Calculated properties

## La8Bi3Te4Se (space group R-3m), neutral Se-on-Te antisite (site 1 of 2), 32-atom cell, from the pure elements
r²SCAN+D3(BJ) results
formation enthalpy: -0.39 eV

## La2Rh3Ge (lanthanum rhodium germanide) (space group R-3m, rhombohedral), neutral germanium vacancy, 24-atom cell, from the pure elements
HSE results
remark: doubtful: it includes the strain energy of another functional's geometry
formation enthalpy: 3.24 eV

## HfZr3Sb2As2 (space group P3m1), neutral Zr vacancy (site 3 of 3), 32-atom cell, from the pure elements
rev-vdW-DF2 results
remark: doubtful: it includes the strain energy of another functional's geometry
formation enthalpy: 2.70 eV

## tetragonal germanium monophosphide, neutral phosphorus vacancy, 32-atom cell, Ge-rich
HSE results
remark: doubtful: it includes the strain energy of another functional's geometry
formation enthalpy: 1.41 eV

## Sc4IrPt2Zn (space group R-3m), neutral Sc vacancy (8-fold site), 32-atom cell, from the pure elements
r²SCAN+SOC results
remark: doubtful: it includes the strain energy of another functional's geometry
formation enthalpy: 1.73 eV

## MgAgSn (space group F-43m), neutral Mg-on-Ag antisite, 24-atom cell, from the pure elements
HSE results
remark: doubtful: it includes the strain energy of another functional's geometry
formation enthalpy: 0.56 eV

## ZrTi3CrC5 (zirconium titanium chromium carbide) (space group R3m, rhombohedral), neutral zirconium vacancy, 40-atom cell, from the pure elements
r²SCAN results
formation enthalpy: 6.70 eV

## Pt3S2Se2Te2 (space group Cm), neutral Te vacancy (site 2 of 2), 36-atom cell, from the pure elements
PET-MAD-S 1.6 (machine-learned potential) results
remark: doubtful: it includes the strain energy of another functional's geometry
formation enthalpy: 2.05 eV

## Y5Ir2Sb (yttrium iridium antimonide) (space group Fmmm, orthorhombic), neutral iridium on the antimony site, 32-atom cell, from the pure elements
GGA-PBEsol results
formation enthalpy: 1.20 eV

## CaYNi2As2 (calcium yttrium nickel arsenide) (space group P-3m1, trigonal), neutral calcium vacancy, 24-atom cell, from the pure elements
LDA results
remark: doubtful: it includes the strain energy of another functional's geometry
formation enthalpy: 4.13 eV

## NiAu2Sb6 (nickel gold antimonide) (space group P-31m, trigonal), neutral interstitial xenon atom, 27-atom cell, from the pure elements
MS-B86bl results
remark: doubtful: it includes the strain energy of another functional's geometry
formation enthalpy: 3.87 eV

## VWIr2 intermetallic (space group P4/mmm, tetragonal), neutral iridium vacancy, 32-atom cell, from the pure elements
r²SCAN results
formation enthalpy: 3.62 eV